Calculated properties

CCSD(T)//ωB97X-D3(BJ) gives the bimolecular gas-phase addition step BCl3 + VOCl3 → V(BCl2O)Cl4 (remark: not checked against measurements) a reaction enthalpy ΔH_r (298 K) of 53.4 kJ/mol.

transition-state theory on HSE06-D3(BJ)//r²SCAN+rVV10 predicts that the etch step (*O)SiF3 + HF(g) + HF(g) → *OH + HF(g) + SiF4(g) (HF breaking the last Si-O back bond, with a second HF as the proton's relay; once the site has reacted with 2 HF) on non-crystalline SiO2 with free OH at an areal density of 1.4 nm⁻² (Si site, reactant r(Si-F) = 1.56, 1.57, 1.58 Å and r(Si-O) = 1.59 Å, rupture of the 1.59 Å bond, A_cell = 1.45 nm²) (remark: r2SCAN+rVV10 missed its lab check on barriers; a lower path may exist; one patch of a glass that a learned potential made; one site of one small amorphous model; the barrier may be largely the molecule's release from another site; the surface is metastable, as it has a lower form) has a log10 of the rate constant in s⁻¹ for reaction from the adsorbed state at 25 °C of -11.1, a log10 of the rate constant in s⁻¹ for reaction from the adsorbed state at 250 °C of -1.1 and a log10 of the rate constant in s⁻¹ for reaction from the adsorbed state at 600 °C of 4.3.

DD-r²SCAN gives Zr on Ga's site next to a vacancy of Ga in β-Ga2O3 (C2/m) (on the Ga site with 4 O neighbours at a mean 1.84 Å and the Ga site with 4 O neighbours at a mean 1.84 Å, net spin 2 μB at charge +2 and 1 μB at charge +1) (remark: the same atoms are lower as another defect; one charge is never the lowest (negative U); the pair isn't bound at some charges; such values missed their lab check) a vertical emission energy for radiative capture of an electron by the defect in charge state +2 of 0.91 eV and a vertical defect-to-conduction-band transition energy, initial charge +1 of 5.21 eV.

RPBE gives the Σ7(321)[-111] symmetric tilt GB of CsCl-type NiAl with W replacing Al (areal solute density 1.09 atoms/nm²) (remark: not checked against measurements) a segregation energy at the most favorable site relative to the corresponding bulk NiAl site, negative if segregating of -0.31 eV.

optB86b-vdW on r²SCAN geometries gives interstitial Rh in WSi2 (I4/mmm) (remark: not checked against measurements; may not be converged with the cell's size) a heat of solution of Rh from bulk rhodium of 3.55 eV.

RPBE predicts that a single antimony adatom at the B-type step edge, with its triangular microfacet, on hafnium (0001) (remark: the same calculation in r2SCAN+rVV10 missed its lab check on barriers; the program warned about an electronic state) has a barrier for adatom descent by rolling over the step edge, from the upper-edge site of 0.598 eV, an ES barrier for descent by hopping, E_saddle(step) − E_saddle(terrace) of 0.548 eV and a step-descent barrier by exchange, from the upper step edge of 0.167 eV.

r²SCAN+rVV10 gives a Si atom (bonded to 2 C and 2 Cl) of intact adsorbed SiMe2Cl2 on clean Rh(111) surface (coverage 1.01 × 10¹⁴ cm⁻²) (remark: at best metastable, as a reacted form is lower) a smallest bond length d(Si–C) of 1.84 Å, a d_max(Si–C) of 1.85 Å, an internuclear distance of the silicon-chlorine bond of 2.08 Å and a vertical distance above the highest heavy atom of the adsorbate-free surface of 3.6 Å.

r²SCAN-D4//ωB97X-D3(BJ) gives the reactant complex of the gas-phase insertion Si(CH3)3(N(CH3)2) + SiHCl → CH3N(CH3)Si(CH3)2SiHClCH3 (singlet) (remark: not checked against measurements) a relative enthalpy at 298 K (vs. separated reactants) of -124.4 kJ/mol.

ωB97M-V//ωB97X-D3(BJ) gives the homogeneous gas reaction SiH(CH3)3 + SiF2 → CH3Si(CH3)2SiHF2 (bond insertion) (remark: this method missed its lab check on activation energies) a ΔH‡ (298 K, singlet path, vs. separated reactants) of 100.8 kJ/mol.

PBEsol on HSE06 geometries gives Li on Mg's site next to a vacancy of Mg in MgO (Fm-3m) (charge -1, spin 1, about C2v symmetry, nucleus: Mg with 6 O at 2.02 to 2.20 Å, 2.2 Å from the atom with the most spin, mean of 2 alike) a ²⁵Mg quadrupolar coupling constant C_Q of 2.72 MHz and a spin density integrated over the atom's Voronoi cell of 0.008 electrons.

r²SCAN gives diffusion of the interstitial B along the (101)[010] symmetric tilt grain boundary in θ-CuAl2 (remark: not checked against measurements; a lower structure of the clean boundary exists) a defect segregation energy with respect to bulk CuAl2 (negative = bound) of -0.39 eV.

transition-state theory on HSE06-D3(BJ)//r²SCAN+rVV10 predicts that the reaction O-Ta(NMe2)4* + H2O → O-Ta(NMe2)3(OH)* + HNMe2 (co-reactant's ligand exchange; following O-H* + Ta(NMe2)5 → O-Ta(NMe2)4* + HNMe2; the grafted Ta is bonded to one O and one OH of the surface) on hydroxylated monoclinic HfO2(-111), with 2.3 terminal OH and 2.3 bridging OH per nm² (1.31 nm² cell) (remark: r2SCAN+rVV10 missed its lab check on barriers; a barrierless path may exist; the barrier may be largely the molecule's release from another site) has a log10 of the rate constant in s⁻¹ from the adsorbed state at 400 °C of 4.3.

harmonic transition-state theory on rev-vdW-DF2 gives the reaction Al(C2H5)2(EtCp)* → Al(C2H5)2* + (EtCp)* on Al/Ru-terminated RuAl(110) (remark: this method missed its lab check on barriers) a 300 °C reverse rate constant per site at unit coverages, log10(k/s⁻¹) of 8.6 and a log10 of the reaction probability per incident gas molecule at 300 °C of 0.0.

PBEsol ΔSCF on HSE06 geometries predicts that a C atom (bonded to 1 C at 1.63 Å and 3 Si at 1.91 to 1.95 Å; bonded to the added C; 3.6 Å into the 4H-SiC from the interface) at C on Si's site (charge 0; 2.3 Å into the 4H-SiC from the interface) in a stack of N-incorporated SiO2 on 4H-SiC(11-20) (remark: atoms' shifts narrowly missed their lab check; one small model of the interface) has a C 1s XPS peak shift toward higher binding energy relative to the mean line inside defect-free 4H-SiC of 0.65 eV, an initial-state component of the C 1s binding-energy shift, referenced to the average peak position inside pristine 4H-SiC of 0.70 eV and a final-state shift ΔE_final(C 1s) vs. the mean line inside defect-free 4H-SiC of -0.05 eV.

PW6B95-D3(BJ)//ωB97X-D3(BJ) (ωB97X-V for some structures) predicts that the gas-phase reaction W(NH2)F5 + NH3 → W(NH2)2F4 + HF (remark: the same calculation in ωB97M-V missed its lab check on activation energies) has a ΔH‡ (298 K, singlet path, vs. separated reactants) of 59.6 kJ/mol.

rev-vdW-DF2 predicts that CH3C(CH2)N on Si-terminated CoSi2(111) with 2.7 Co atoms per nm² preadsorbed (1.12 nm² surface supercell) has a minimum bond length from adsorbed-species carbon to surface silicon of 1.96 Å, a minimum bond length from adsorbed-species nitrogen to surface silicon of 1.76 Å, a minimum bond length from adsorbed-species nitrogen to surface cobalt of 1.94 Å, a longest carbon-hydrogen bond length in the adsorbate of 1.11 Å, a longest intra-adsorbate C-C bond length of 1.50 Å and a C–N bond distance in the adsorbate of 1.30 Å.

r²SCAN gives an O atom (bonded to 1 Ga and 2 Zn; 3.88 Å from the defect) at an O vacancy holding one H (charge -1; as H on metal; the missing O was bonded to 1 Ga and 3 Zn; nearest metals Zn at 1.3 Å, Ga at 1.7 Å, Zn at 2.0 Å, Zn at 2.1 Å and Zn at 3.2 Å) in a-GaZnO (Ga:Zn = 1:2) (remark: not checked against measurements; a learned potential made the glass; it may ionize in a larger cell; metals trap two of the electrons, and in HSE06 such forms are almost never as stable as charge +1; without the cell's charged background, about 0.2 eV higher per unit of positive charge; with the core hole its sign may differ) an initial-state O 1s core-level binding energy shift relative to the O average in the defect-free film of -0.17 eV and an initial-state O 1s core-level binding energy shift relative to the same atom in the defect-free structure of 0.01 eV.

optB88-vdW on rev-vdW-DF2 geometries gives an ordered monolayer of the carboxylic acid C7H6O2 (R-COOH → RCOO* + ½ H2, R = phenyl) on clean ZrN(100) (molecular coverage 4.77 nm⁻², 2 per periodic cell) (remark: not checked against measurements) a reaction energy per molecule relative to the uncoated surface and gas-phase molecules (negative = favorable) of -3.67 eV.

r²SCAN predicts that layered hexagonal AlN co-doped with 16.7 cat% Be and 16.7 cat% Sn, held flat (no applied stress, one SQS realization with cell contents Al32Be8Sn8N48) (remark: the same calculation in HSE06 missed its lab check) has a theoretical energy gap (counting any defect levels) of 1.39 eV.

PBEsol on HSE06 geometries predicts that the complex formed by Zr-site Sc and O-site N in monoclinic ZrO2 (charge +1, spin 1/2, on the O site with 3 Zr at a mean 2.09 Å, about C1 symmetry, nucleus: Zr with 6 O at 2.06 to 2.27 Å and 1 N at 2.25 Å, 2.25 Å from the atom with the most spin) (remark: the isotropic part is numerically unsure by about 3 MHz; the isotropic part lacks core polarization) has an isotropic ⁹¹Zr HFCC of 9.09 MHz.

r²SCAN with HSE06 band edges + a polaron self-interaction correction gives La-site Ga in rhombohedral perovskite LaAlO3 (dopant-favourable growth limit, (Δμ_Ga, Δμ_La) = (-0.17, -4.74) eV with respect to the elements) (remark: not checked against measurements) an E_form at the VBM (q = +1) of 1.93 eV.

RPBE on r²SCAN geometries gives solute Rh atoms in Ni3Si (Pm-3m) (chemical potentials bounded by the elemental phases or spontaneous vacancy formation, competing compounds not considered) (remark: the same calculation in r2SCAN missed its lab check; this route is in doubt) a Ni-rich equilibrium activation enthalpy of diffusion via V_Ni, with its most stable site as the zero of energy of 2.38 eV and an equilibrium activation energy for diffusion by the Ni vacancy mechanism, relative to its most stable site (Si-rich limit) of 1.82 eV.

r²SCAN gives C on O's site near the interface of amorphous HfO2 on amorphous InGa3Zn2O8 (1.9 Å into the amorphous InGa3Zn2O8 from interface 1) (remark: one site in one model; one charge is only metastable; the glass itself may hold the carrier; includes a wider rearrangement of the stack; an unsure charge correction; the same calculation in HSE06 missed its lab check) a +6/+4 trap level above the valence band edge of amorphous InGa3Zn2O8 of 2.04 eV.

r²SCAN predicts that an O atom (bonded to 2 In and 1 Ga; 3.46 Å from the defect) at an O vacancy with one H 2.8 Å away (charge -1; as H on metal; the missing O was bonded to 2 In and 2 Ga; the metals nearest to the vacant site are In at 1.8 Å, Ga at 1.9 Å, In at 2.2 Å, Ga at 2.5 Å and Ga at 3.6 Å) in a-InGaO (In:Ga = 2:1) (remark: not checked against measurements; a learned potential made the glass; metals trap two of the electrons, and in HSE06 such forms are almost never as stable as charge +1; includes a lasting rearrangement of the glass; without the cell's charged background, about 0.2 eV higher per unit of positive charge; with the core hole its sign may differ) has an initial-state O 1s core-level binding energy shift relative to the O average in the defect-free film of -0.34 eV and an initial-state O 1s core-level binding energy shift relative to the same atom in the defect-free structure of 0.32 eV.

r²SCAN predicts that the complex formed by Si-site P and O-site N in zircon-type ZrSiO4 (charge -2, atom: Zr with 7 O at 2.05 to 2.44 Å and 1 N at 2.16 Å, 2.2 Å from the defect) has a ground-state partial charge on zirconium from Bader analysis of 2.70 e and a Bader charge difference Δq of Zr (defective minus pristine crystal) of -0.05 e.

r²SCAN gives an N vacancy near the interface of Si3N4 on the polar faces of GaN (a-Si3N4/GaN(000-1) N-face, interface 2, 3.7 Å into the a-Si3N4, site bonded to 3 Si) (remark: one site in one model; shallow levels aren't counted; includes a wider rearrangement of the stack; the carrier is trapped on other atoms nearby) an energetically favoured charge state with E_F at the top of the GaN valence band of 3 e and a q(E_F = E_CBM), GaN of -1 e.

GGA-PBEsol gives Zn-doped Σ9 (114)[1-10] symmetric tilt grain boundary of fcc Ir (1.25 nm² per solute atom) (remark: only its sign in r2SCAN was checked against measurements; the parted cell's thin grains changed as it relaxed) a Rice-Wang strengthening energy per solute atom (positive = strengthening, negative = embrittling), solute in its most stable site on either fracture surface of -0.90 eV.

RPBE//rev-vdW-DF2 gives CH3OH on O-precovered Ru(0001) (5.9 O/nm²) (1.02 nm² surface supercell) (remark: the same calculation in rev-vdW-DF2 missed its lab check on clean surfaces) a ΔE_ads (negative for stable adsorption) of -0.31 eV and a coverage-induced change in adsorption energy from the clean surface (positive if weaker) of -0.18 eV.

r²SCAN predicts that a Ga atom (neighbours O at 1.87, 1.90 and 1.90 Å; nearest metal Ga at 3.03 Å; 1.72 Å from the defect) with the most spin in its sphere at an O vacancy with one H 2.3 Å away (charge 0; as H on metal; the missing O was bonded to 1 In and 2 Ga; the metals nearest to the vacant site are Ga at 1.7 Å, Ga at 2.0 Å, In at 2.2 Å, Zn at 3.1 Å and Ga at 3.2 Å) in a-In–Ga–Zn–O with cation ratio In:Ga:Zn = 1:4:1 (remark: not checked against measurements; a learned potential made the glass; this method's Ga and In couplings were 30 to 70% too small in two measured radicals; the isotropic part lacks core polarization; this form is never the stable one in HSE06) has a ⁶⁹Ga isotropic hyperfine coupling constant of 3015 MHz, a smallest-magnitude principal value of the ⁶⁹Ga hyperfine tensor of 2940 MHz, a ⁶⁹Ga hyperfine principal value (intermediate in magnitude) of 2942 MHz and a ⁶⁹Ga HFC tensor principal value of greatest magnitude of 3163 MHz.

HSE06 ΔSCF on r²SCAN geometries predicts that the complex formed by interstitial H and Al-site Y in α-Al2O3 (charge -1, atom: O with 3 Al at 1.82 to 1.93 Å and 1 Y at 2.10 Å, 2.1 Å from the defect) (remark: such values missed their lab check) has an O 1s BE shift vs. pristine crystal of -0.84 eV.

G0W0@ωB97X-D3(BJ)//ωB97X-D3(BJ) gives gaseous MoS (name: molybdenum monosulfide) (remark: not checked against measurements) an E_B of occupied level 1 (numbered from the HOMO, degenerate levels grouped) of 7.2 eV, an E_B of occupied level 2 (numbered from the HOMO, degenerate levels grouped) of 8.1 eV, an E_B of occupied level 3 (numbered from the HOMO, degenerate levels grouped) of 9.1 eV, an E_B of occupied level 4 (numbered from the HOMO, degenerate levels grouped) of 9.3 eV, an E_B of occupied level 5 (numbered from the HOMO, degenerate levels grouped) of 9.8 eV and an E_B of occupied level 6 (numbered from the HOMO, degenerate levels grouped) of 10.0 eV.

LAK on r²SCAN geometries gives an O atom (of a hydroxyl; neighbours Ga at 1.83 Å (which has 4 O), In at 2.19 Å (6 O); H at 0.974 Å; 0.97 Å from the defect) at interstitial H (charge -1; as a hydroxyl; nearest metals Ga at 2.5 Å, In at 2.7 Å, Ga at 2.8 Å, Ga at 3.0 Å and In at 3.1 Å) in a-InGaO (In:Ga = 1:2) (remark: such values missed their lab check; a learned potential made the glass; metals trap two of the electrons, and in HSE06 such forms are almost never as stable as charge +1; the sign means little, as η is near 1) a NQCC C_Q for ¹⁷O of -6.81 MHz and a quadrupolar asymmetry parameter η_Q of 0.82.